Q: What does r2SCAN+rVV10 give for Sc2ZrTe4 (C2/m, no. 12)?
A: The magnetization M is 0.00 Bohr magnetons per atom.

Q: What does r2SCAN give for Na3OBr antiperovskite?
A: The magnetization M is 0.00 Bohr magnetons per atom.

Task: estimate the r2SCAN result for TeSO5 (P-1, no. 2).
Answer: magnetization M 0.00 Bohr magnetons per atom

Task: estimate the r2SCAN result for Gd3Sb5O12 (I-43m, no. 217) (remark: the magnetic order is undecided).
Answer: magnetization M 0.35 Bohr magnetons per atom

Q: What does r2SCAN give for Cs2KTa(O2)4 (I-42m, no. 121)?
A: The magnetization M is 0.00 Bohr magnetons per atom.

Q: What does r2SCAN give for Ti4AlCO2 (P6_3/mmc, no. 194)?
A: The magnetization M is 0.00 Bohr magnetons per atom.

Task: estimate the r2SCAN result for CrIrO4 (Cmmm) (remark: the magnetic order is undecided).
Answer: magnetization M 0.23 Bohr magnetons per atom

Task: estimate the r2SCAN result for Ti2MoAu (P4/mmm).
Answer: magnetization M 0.00 Bohr magnetons per atom

Task: estimate the r2SCAN result for ScOs3B4 (Cmcm, no. 63).
Answer: magnetization M 0.00 Bohr magnetons per atom

Task: estimate the r2SCAN result for BaAu10Pb (Pmmm, no. 47).
Answer: magnetization M 0.00 Bohr magnetons per atom

Task: estimate the r2SCAN result for NaGd2Se3 (Immm, no. 71).
Answer: magnetization M 0.00 Bohr magnetons per atom

Q: What does r2SCAN+rVV10 give for MgGaAlTe4 (I-4, no. 82)?
A: The magnetization M is 0.00 Bohr magnetons per atom.

Q: What does r2SCAN give for KAu3Cd4 (P4/mmm, no. 123)?
A: The magnetization M is 0.00 Bohr magnetons per atom.

Q: What does r2SCAN give for La2Ni2Rh (Cmce)?
A: The magnetization M is 0.00 Bohr magnetons per atom.

Q: What does r2SCAN+rVV10 give for ordered Mg0.5Hg0.25Cd0.25S (I-42m, no. 121)?
A: The magnetization M is 0.00 Bohr magnetons per atom.

Task: estimate the optB86b-vdW result for La5Se7 (C2/m, no. 12).
Answer: magnetization M 0.00 Bohr magnetons per atom